With HSEsol, we obtain for Cd7Mg16Sb2Te23 in P1 a computed VBM–CBM gap of 1.88 eV.